Simulation summary

monoclinic hafnium oxide (P2_1/c), Li_Hf center, M_tot = 1 μ_B at q = -2, M_tot = 0 μ_B at q = -3 | HISS (remark: one charge is never the lowest (negative U); the host also self-traps holes; such values missed their lab check) | photon energy of vertical emission on hole capture at charge -3, if radiative 0.46 eV | vertical absorption energy for exciting a valence band electron to the defect at charge -2 3.66 eV
amorphous In-Ga-Zn oxide (In:Ga:Zn = 2:1:1), Zn atom (neighbours O at 1.94, 1.98 and 1.98 Å; H at 1.61 Å; nearest metal Zn at 2.82 Å; 1.61 Å from the defect) at interstitial H (charge -1; as H on metal; nearest metals Zn at 1.6 Å, Zn at 1.7 Å, In at 2.6 Å, Ga at 2.9 Å and Zn at 3.2 Å) | r2SCAN (remark: such values missed their lab check; a learned potential made the glass; usually not the lowest form at this charge; includes a lasting rearrangement of the glass) | ⁶⁷Zn quadrupolar coupling constant C_Q 8.9 MHz | quadrupolar asymmetry 0.79
surface reaction RhCl(CO)2(ads) + BH2(ads) → Rh(CO)2(ads) + BH2Cl(ads) on Rh(211) | optB88-vdW//rev-vdW-DF2 (remark: this method puts whole depositions too far uphill) | ΔE_rxn (species adsorbed separately) 0.16 eV
hybrid organosilica glass (SiCOH) with CH2 substituted for one in four bridging oxygens (simulation cell Si32C16O48H32), one CO2 molecule, most favorable site in one cell, center to nearest glass atom 2.94 Å before insertion, shortest contact after insertion 2.75 Å for O–H, no thermal motion | r2SCAN+rVV10 (remark: the glass is a bond-switching model) | 7th highest harmonic vibrational wavenumber of the guest in the rigid glass 60 cm^-1 | 8th highest harmonic vibrational wavenumber of the guest in the rigid glass 40 cm^-1
a 6-atom Bi cluster on Si(111), with one H on each top Si atom, lowest form found, unreacted with the surface | PBEsol (remark: the same calculation in r2SCAN+rVV10 missed its lab check) | mean adsorption energy per atom relative to free atoms (positive = exothermic) 2.44 eV | energy to split into supported clusters of 4 and 2 atoms 1.66 eV | energy to split into supported clusters of 3 and 3 atoms 3.04 eV
silicon carbodiimide nitride (Aea2), B_C center | DD-RSH-CAM (remark: a lower state may be missing; a further charge may be stable; this method missed its lab check) | highest stable defect charge state 1 e | lower end of the stable charge-state range -1 e
Gd-substituted wurtzite AlN (33.3% cation-site substitution), biaxially strained (0%) (0001) film, single Al32Gd16N48 SQS, coherent polarization reversal through the layered hexagonal phase | r2SCAN (remark: not checked against measurements) | energy barrier for polarization reversal 368.5 meV per formula unit | total energy change on polarization reversal with the dopant configuration frozen 2.5 meV per formula unit
the gas-phase reaction Zr(NEtMe)4 → ZrH(NEtMe)3 + MeN=CHMe | r2SCAN-D4//PBE0-D3(BJ) (remark: not checked against measurements) | 298 K reaction enthalpy 164.6 kJ mol⁻¹
the gas-phase dissociative electron attachment e⁻ + C2H4 → CH2⁻ + CH2, parent molecule: ethylene | B2GP-PLYP-D3(BJ)//ωB97X-D3(BJ) (remark: not checked against measurements) | reaction threshold energy from thermochemistry at 0 K 6.77 eV
SiMe3Cl adsorbed on 4H-SiC(0001), with one OH on each top Si atom, adsorbed as the whole molecule, 1.02 per square nanometre | r2SCAN+rVV10 (remark: an idealized termination) | surface deformation energy 0.03 eV | E_def(adsorbate) 0.01 eV | interaction term of the adsorption energy, with adsorbate and surface in their deformed geometries -0.43 eV | ΔE_c,nl on adsorption (nonlocal dispersion term) -0.29 eV
gaseous Mo(NtBu)2(NMe2)⁻, singlet, anion of: bis(tert-butylimido)(dimethylamido)molybdenum | ωB97X-D3(BJ) | shortest Mo–N bond length (central atom to ligand) 1.759 angstrom | longest Mo–N distance from the central atom to a ligand 1.990 angstrom | smallest ∠(N–Mo–N) 119 ° | widest angle at molybdenum between two Mo–N bonds 121 °
isolated neutral Co–Ba atom pair, lowest state found, referenced to the free atoms | scalar-relativistic r2SCAN (remark: not checked against measurements; r2SCAN's free Co atom has a configuration that isn't the lowest in CCSD(T)) | potential energy of interaction with the atoms 1 Å apart 142.9 eV | potential energy of interaction with the atoms 1.1 Å apart 85.92 eV | potential energy of interaction with the atoms 1.2 Å apart 51.88 eV | potential energy of interaction with the atoms 1.3 Å apart 31.02 eV | potential energy of interaction with the atoms 1.4 Å apart 17.97 eV | potential energy of interaction with the atoms 1.5 Å apart 9.777 eV
adsorbed CH3CH2CH2 on the Ru/Si-terminated (110) surface of CsCl-type RuSi | rev-vdW-DF2 | shortest C-Ru distance (adsorbate C, surface Ru) 2.23 angstrom | r(C–C) within the adsorbate 1.52 angstrom
bare Ru(0001), one impact of a neutral 5 eV H atom, incident along the normal, aimed at a point 0.1 Å from the highest Ru atom, on a line that passes 0.10 Å from Ru at the top and 1.48 Å from Ru 2.0 Å below the top, slab at 0 K, depths below the host's highest atom, negative above it | r2SCAN molecular dynamics (remark: one trajectory, not a mean; leaves out the loss to the electrons, which may be larger) | kinetic energy of the impinging particle at a simulation time of 10.3 fs 5.92 eV
electron attachment to an isolated SnH3(SiH3) molecule with dissociation into neutral SnH3 and the SiH3⁻ anion | r2SCAN-D4//ωB97X-D3(BJ) (remark: not checked against measurements) | reaction threshold energy from thermochemistry at 0 K 1.37 eV
6-layer stack of BN in Ab Bc Ca Ab Bc Ca stacking, atomic planes listed from the bottom, A/B/C for anions and a/b/c for cations | HSE06 on r2SCAN+rVV10 geometries (remark: not checked against measurements) | atom-averaged electrostatic potential of layer 2 minus that of layer 1 (counting from the bottom) 134.6 mV | atom-averaged electrostatic potential of layer 3 minus that of layer 2 (counting from the bottom) 119.5 mV | atom-averaged electrostatic potential of layer 4 minus that of layer 3 (counting from the bottom) 118.2 mV | atom-averaged electrostatic potential of layer 5 minus that of layer 4 (counting from the bottom) 116.9 mV | atom-averaged electrostatic potential of layer 6 minus that of layer 5 (counting from the bottom) 90.6 mV